Task: estimate the DFT (PBEsol) result for ScInAlN3 in Cm (-3.6% biaxial strain in the (001) plane) (remark: doubtful).
Answer: directional harmonic mean hole mass ⟨1/mh*⟩⁻¹ 0.818 m_0

Task: estimate the DFT (r2SCAN) result for TiSi2O6 in C2 (+2% biaxial strain in the (100) plane, other dimensions held).
Answer: directional harmonic mean hole mass ⟨1/mh*⟩⁻¹ 2.571 m_0

Q: What does DFT (LDA) give for the lanthanum bismuth aluminum oxide LaBiAl2O6 in P4/mmm (remark: doubtful)?
A: The directional harmonic mean hole mass ⟨1/mh*⟩⁻¹ is 1.174 m_0.

Task: estimate the DFT (r2SCAN) result for HfGeSi2O8 in Immm.
Answer: directional harmonic mean hole mass ⟨1/mh*⟩⁻¹ 1.517 m_0

Task: estimate the PBEsol+U result for ZrGeO4 in P2/c (remark: doubtful).
Answer: directional harmonic mean hole mass ⟨1/mh*⟩⁻¹ 2.422 m_0

Task: estimate the DFT (r2SCAN) result for wurtzite MgO in P63mc (+3% biaxial strain in the (11-20) plane).
Answer: directional harmonic mean hole mass ⟨1/mh*⟩⁻¹ 1.112 m_0

Task: estimate the DFT (PBEsol) result for the sodium lanthanum hafnium oxide Na2La2Hf3O10 in I4/mmm (at 2 gigapascals).
Answer: directional harmonic mean hole mass ⟨1/mh*⟩⁻¹ 1.230 m_0

Task: estimate the DFT (PBE) result for PbSnCl4 in R-3m.
Answer: directional harmonic mean hole mass ⟨1/mh*⟩⁻¹ 1.642 m_0

Task: estimate the DFT (LDA) result for Na2AgBi3S6 in C2/m (-1% biaxial strain in the (001) plane).
Answer: directional harmonic mean hole mass ⟨1/mh*⟩⁻¹ 0.455 m_0

Q: What does DFT (PBEsol) give for SiGe2N4 in P2_1/m ((010)-plane biaxial strain: +3%) (remark: doubtful)?
A: The directional harmonic mean hole mass ⟨1/mh*⟩⁻¹ is 2.950 m_0.

Task: estimate the DFT (PBEsol) result for Ag2O3 in Fdd2 (-0.5% uniaxial strain along [001]).
Answer: directional harmonic mean hole mass ⟨1/mh*⟩⁻¹ 2.725 m_0, E_strain 0.017 meV atom⁻¹ and σ (uniaxial, tension positive) -0.204 GPa

Q: What does DFT (PBEsol) give for Zr2TiGeO8 in Cm (at 5 GPa) (remark: doubtful)?
A: The directional harmonic mean hole mass ⟨1/mh*⟩⁻¹ is 8.255 m_0.

Task: estimate the GLLB-SC result for rutile SnO2 ((001)-plane biaxial strain: +2%).
Answer: directional harmonic mean hole mass ⟨1/mh*⟩⁻¹ 1.842 m_0

Task: estimate the WC result for the sodium scandium fluoride Na3ScF6 in Fm-3m (remark: doubtful).
Answer: directional harmonic mean hole mass ⟨1/mh*⟩⁻¹ 3.617 m_0

Q: What does mBJ give for ordered In0.5Al0.5Sb in P-4m2 (under uniaxial strain of +0.5% in the [100] direction)?
A: The directional harmonic mean hole mass ⟨1/mh*⟩⁻¹ is 0.162 m_0.

Q: What does DFT (LDA) give for the scandium aluminum nitride Sc2AlN3 in Immm ((001)-plane biaxial strain: +3%)?
A: The directional harmonic mean hole mass ⟨1/mh*⟩⁻¹ is 0.432 m_0, the E_strain is 28.49 meV atom⁻¹ and the average in-plane stress (tensile positive) is 14.42 GPa.

Task: estimate the rev-vdW-DF2 result for ordered MoSe0.5S1.5 in P3m1 ((0001)-plane biaxial strain: -0.8%).
Answer: directional harmonic mean hole mass ⟨1/mh*⟩⁻¹ 0.907 m_0, E_strain 2.109 meV atom⁻¹ and average in-plane stress (tensile positive) -2.124 GPa

Q: What does GLLB-SC give for matlockite PbFCl ((001)-plane biaxial strain: +1.5%) (remark: doubtful)?
A: The directional harmonic mean hole mass ⟨1/mh*⟩⁻¹ is 1.884 m_0.

Q: What does DFT (PBEsol) give for ordered Cd0.5Zn0.5Ga2O4 in F-43m (under uniaxial strain of +2.4% in the [110] direction) (remark: doubtful)?
A: The directional harmonic mean hole mass ⟨1/mh*⟩⁻¹ is 1.987 m_0.

Q: What does RPBE give for Sr2HfTiO6 in P4/mmm (at 10 GPa) (remark: doubtful)?
A: The directional harmonic mean hole mass ⟨1/mh*⟩⁻¹ is 1.221 m_0.

Task: estimate the PBE+D3(BJ) result for ordered Hf0.5Zr0.5S2 in P-3m1 (uniaxial ε_[1-100] = -4.5%, ε⊥ = 0).
Answer: directional harmonic mean hole mass ⟨1/mh*⟩⁻¹ 0.320 m_0, E_strain 21.71 meV atom⁻¹ and σ (uniaxial, tension positive) -7.149 GPa

Task: estimate the DFT (LDA) result for a sheet of Ge2PBr (+2.4% uniaxial strain along a shortest lattice vector).
Answer: directional harmonic mean hole mass ⟨1/mh*⟩⁻¹ 0.384 m_0

Task: estimate the DFT (PBEsol) result for the gallium aluminum arsenide Ga2AlAs3 in P3m1 ((0001)-plane biaxial strain: -1.5%).
Answer: directional harmonic mean hole mass ⟨1/mh*⟩⁻¹ 0.132 m_0, E_strain 5.565 meV atom⁻¹ and average in-plane stress (tensile positive) -2.553 GPa

Q: What does DFT (r2SCAN) give for CsAsF6 in R-3 (on the lattice of RbAsF6) (remark: doubtful)?
A: The directional harmonic mean hole mass ⟨1/mh*⟩⁻¹ is 9.323 m_0.